DFT results

Calculations on the SnPb$_4$Se$_2$Te$_3$(010) surface (space group Cm) (8.9 Å slab) with HSEsol yield an electron affinity of 3.61 eV.
Calculations on a free-standing 2D crystal of YClBr$_2$ (space group C2/m) (5-layer) with optPBE-vdW yield an electron affinity of 3.71 eV.
With rev-vdW-DF2, we obtain for a sheet of SrGe2P2 (space group R-3m) (2 layers) an electron affinity of 3.90 eV.
Calculations on the (010) surface of Al5As3Sb2 (space group Cm) (4.2 Å film) with r2SCAN yield an electron affinity of 3.64 eV.
With HSE12s, we obtain for the orthorhombic zinc tin nitride(010) surface (space group Pna2$_1$) (10.1 Å slab) an electron affinity of 4.59 eV.
Calculations on the TlLuPo$_2$(11$\bar{2}$0) surface (space group R$\bar{3}$m) (6.6 Å slab) with r2SCAN yield an electron affinity of 3.62 eV.
With HSE06, we obtain for the Ca$_2$SrTe$_3$(010) surface (space group Immm) (6.4 Å slab) an electron affinity of 2.43 eV.
Calculations on the Fr$_5$Br$_2$I$_3$(110) surface (space group C2/m) (10.1 Å slab) with HSE12 yield an electron affinity of 1.47 eV.
Calculations on the (11-20) surface of RbGaSbH (space group P3m1) (6.5 Å film) with N12 yield an electron affinity of 2.29 eV.
With HSE06, we obtain for the ZnCdBa$_2$O$_2$S$_2$(11$\bar{2}$0) surface (space group P3m1) (8.2 Å slab) an electron affinity of 1.72 eV.
Calculations on a free-standing 2D crystal of In$_4$Se$_3$S (space group Pm) (2-layer) with LDA (remark: doubtful) yield an electron affinity of 4.99 eV.
Calculations on a thin film exposing the (101) face of platinum silicide (t ≈ 8 Å, outermost Pt atoms replaced with Ni) with HSE06 (remark: doubtful) yield an electron affinity of 4.47 eV.
Calculations on the Zn$_2$HgSe$_3$(010) surface (space group Cc) (6.2 Å slab) with HSE03 yield an electron affinity of 3.88 eV.
With HSE06+D3(BJ), we obtain for a sheet of Hf4ZrSe8Te2 (space group Cm) (1 layer) (remark: doubtful: this k-mesh is coarse for a metal) an electron affinity of 4.84 eV.
With r2SCAN, we obtain for the (11-20) surface of CuGaTe2 (space group P3m1) (6.4 Å film) an electron affinity of 4.39 eV.
Calculations on the (110) surface of SrAuP (space group P213) (9.3 Å film) with r²SCAN+D4 yield an electron affinity of 1.84 eV.
With PBEsol, we obtain for the Al$_2$BP$_3$(100) surface (space group Imm2) (7.2 Å slab) an electron affinity of 4.77 eV.
With optB88-vdW, we obtain for a free-standing 2D crystal of ReMoTaSe$_6$ (space group Cm) (1 ML) an electron affinity of 4.34 eV.
Calculations on the Bi$_2$AgO$_3$F(010) surface (space group P2$_1$/m) (7.1 Å slab) with HSE06 yield an electron affinity of 2.36 eV.
Calculations on the Hg$_2$SnCdSe$_4$(010) surface (space group Pmn2$_1$) (15.0 Å slab) with PBEsol yield an electron affinity of 3.86 eV.
Calculations on the Al$_3$In$_2$P$_5$(11$\bar{2}$0) surface (space group R3m) (6.0 Å slab) with r2SCAN yield an electron affinity of 4.91 eV.
Calculations on the Y$_2$S$_2$Se(010) surface (space group Immm) (10.7 Å slab) with HSE06 yield an electron affinity of 3.41 eV.
Calculations on the PtK$_2$Sb$_2$(100) surface (space group Cmcm) (13.8 Å slab) with HISS yield an electron affinity of 2.28 eV.
With PBEsol, we obtain for the MnK$_2$I$_5$(100) surface (space group I4mm) (4.2 Å slab) an electron affinity of 4.98 eV.